According to HSE06 on r2SCAN geometries, an O atom (bonded to 1 Ga and 3 Zn; to 1 Ga and 2 Zn without the defect; 2.46 Å from the defect) at interstitial H (charge -1; as H on metal; nearest metals Zn at 1.7 Å, Zn at 1.7 Å, Zn at 2.4 Å, Zn at 2.5 Å and Zn at 3.0 Å) in a-InGaZnO₄ obtained at a quenching rate of 270 K ps⁻¹ (remark: such values missed their lab check; a learned potential made the glass; usually not the lowest form at this charge) has a ¹⁷O quadrupole coupling constant (C_Q) of -3.76 MHz.
According to r2SCAN+rVV10//rev-vdW-DF2, the elementary step CH₃C(CH)C(CH₂)CH₃* + * → CH₃C(C)C(CH₂)CH₃* + H* on Ru(10-15) (remark: the same calculation in rev-vdW-DF2 missed its lab check) has an ETS − EIS, with the adsorbed reactant as initial state of 0.23 eV.
At the transition-state theory on rev-vdW-DF2//r2SCAN+rVV10 level, triethylaluminium adsorbed on a full inhibitor layer of aniline (bound by aniline → C6H6N* + ½ H2; 2.6 per nm²), less one molecule per cell, on Mo(110) (clean surface) (1.54 nm² cell, gas at 10 Pa) (remark: not checked against measurements; with estimated vibrations) shows a log10(equilibrium coverage) of the molecularly adsorbed species at 250 °C, as a fraction of sites and with reactions neglected of 0.0.
According to HSE06-D3(BJ)//r2SCAN+rVV10, the etch step (*O)3Si(CF3) + H2O(g) → (*O)2Si(CF3)(OH) + *OH (H2O breaking the Si-O back bond) on α-cristobalite SiO2(101) with 4.9 single silanols per nm² (1.63 nm² cell) (remark: r2SCAN+rVV10 missed its lab check on barriers; a higher saddle may lie on the way) has an E(TS) − E(adsorbed reactants) of 1.52 eV, a transition-state energy relative to the separated reactants of 0.98 eV and an activation energy of the reverse reaction of 0.94 eV.
According to transition-state theory on r2SCAN+rVV10, the reaction ZrCp(NMe2)3 → Zr(C5H5)(NMe2)2* + NMe2* (ZrCp(NMe2)3 = (cyclopentadienyl)tris(dimethylamido)zirconium) on W(110) (clean surface) (1.13 nm² cell, gas at 10 Pa) (remark: this method missed its lab check on sticking probabilities; crowded by its periodic images; the adsorbed molecule has a nearly broken bond; the product can fall back, so it assumes a further step that takes 1 s; with estimated vibrations) has a base-10 logarithm of the per-site net rate in s⁻¹ at 150 °C, assuming no competing reactions of -1.9, a base-10 logarithm of the per-site net rate in s⁻¹ at 250 °C, assuming no competing reactions of -0.7, a base-10 logarithm of the per-site net rate in s⁻¹ at 350 °C, assuming no competing reactions of -0.9 and a base-10 logarithm of the per-site net rate in s⁻¹ at 450 °C, assuming no competing reactions of -1.1.
According to DD-r2SCAN, the Nᵢ–F_{O} complex in monoclinic HfO₂ (in its lowest form at each charge) (remark: the pair may not be bound; not checked against measurements) has a transition level ε(+2/0) measured from the VBM of 2.64 eV, a pressure dependence of the (+2/0) level above EV, d(ET − EV)/dP of 14 meV/GPa and a ∂(E_CBM − ε(+2/0))/∂P of -6 meV/GPa.
At the scalar-relativistic PBE0 level, an isolated pair of neutral He and Cs atoms (lowest electronic state found, relative to the separate atoms) (remark: not checked against measurements) shows an E_int at R = 0.35 Å of 667.4 eV, an E_int at R = 0.4 Å of 485.7 eV, an E_int at R = 0.45 Å of 365.7 eV, an E_int at R = 0.5 Å of 281.8 eV, an E_int at R = 0.6 Å of 173.1 eV and an E_int at R = 0.7 Å of 109.2 eV.
According to LDA, monoclinic (P21/c) ZrO2 with Mo on 12.5% of the cation sites and compensating vacancies on 6.25% of the cation sites (stress-free, one quasi-random Zr26Mo4O64 cell) (remark: not checked against measurements) has a relative energy (polar Pca2_1 phase = 0) of -39.7 meV per formula unit.
According to ωB97M(2)//PBE0-D3(BJ), the gas-phase reaction AlCp3 + H2O → AlCp2(OH) + CpH (remark: not checked against measurements) has a heat of reaction at 298 K (ΔH, negative if exothermic) of -76.8 kJ mol⁻¹.
At the r2SCAN+rVV10 level, the reaction [C4H10N]* + MoO2Cl2 → Cl* + [C4H10N]MoO2Cl* at a full inhibitor layer of butylamine (bound by BuNH2 → C4H10N* + ½ H2; 5.6 per nm²) on clean (100)-oriented TiN surface (1.78 nm² cell) (remark: not checked against measurements; from a constrained structure, not a true saddle; the top may be a constrained point on the way into the layer) shows a transition-state energy relative to the separated reactants of -0.50 eV.
At the HSE06-D3(BJ)//r2SCAN+rVV10 with a ωB97M-V cluster correction level, the reaction SiH3(g) + Cl* → SiH3Cl(g) (abstraction by a radical) at a surface Si atom that is rebonded to a step on Cl-terminated Si(001)-(2×1) with rebonded SB steps (4.73 nm² cell) (remark: not checked against measurements) shows an overall reaction energy, from separated reactants to separated products of -0.55 eV, a reaction energy from separated reactants to adsorbed products, before desorption of -1.00 eV and an energy required to desorb the gaseous product of 0.45 eV.
According to transition-state theory on optB88-vdW//r2SCAN+rVV10, the reaction N-H* + Hf(NMe2)4 → N-Hf(NMe2)3* + HNMe2 (Hf(NMe2)4 = tetrakis(dimethylamido)hafnium) at a full inhibitor layer of acetylacetone (enol) (bound by Hacac + NH2* → C5H7O2* + NH3; 3.4 per nm²), less one molecule per cell, on a-Si₃N₄ with 4.3 NH₂/nm² and 4.3 NH/nm² (1.16 nm² cell, gas at 10 Pa) (remark: not checked against measurements; its edge-sharing tetrahedra may be unusually reactive; one patch of a glass that a learned potential made; the slab has a lower form; with estimated vibrations) has a base-10 logarithm of the per-site net rate in s⁻¹ at 150 °C, assuming no competing reactions of -18.6, a base-10 logarithm of the per-site net rate in s⁻¹ at 250 °C, assuming no competing reactions of -16.3 and a base-10 logarithm of the per-site net rate in s⁻¹ at 350 °C, assuming no competing reactions of -14.7.
According to r2SCAN, 4H-SiC (P63mc) with B on 2.08% of the C sites (1.0×10²¹ cm⁻³) (periodic array of neutral dopants, site beside 4 Si (quasi-cubic), at the undoped r2SCAN lattice, site symmetry 3m, no spin-orbit coupling) (remark: the same calculation in HSE06 missed its lab check; another form is close in energy, and other methods may prefer it) has a m_opt (pristine host, rigid-band model, equal hole density) of 1.08 m₀ and an unscreened plasma frequency ħω_p (rigid-band model of the undoped host, same hole density) of 1.13 eV.
At the PBEsol on rescaled r2SCAN geometries level, a freestanding (111) thin film (t = 1.24 nm) of Cu (space group Fm-3m) (6 atomic layers, with 9 F atoms/nm² adsorbed in an ordered layer on the top face) shows a density of states at the Fermi energy per conductor atom of 0.314 states/(eV atom).
According to HSE06 on r2SCAN geometries (VASP), one Sb atom replacing one Si atom at the (3,1)-type single Shockley SF on (0001) in SiC (space group P6₃mc) (4H polytype, Zhdanov numbers counted towards the Si face, charge +1) (remark: not checked against measurements; uncertain by about 0.005 eV from the potential step across the fault) has a segregation energy (on the site nearest the fault plane, negative if bound, from the bulk's hexagonal site, from the side of the polar fault on which the guest's energy is lower) of 0.057 eV and a segregation energy (on the lowest site near the fault, negative if bound, from the bulk's hexagonal site, from the side of the polar fault on which the guest's energy is lower) of 0.024 eV.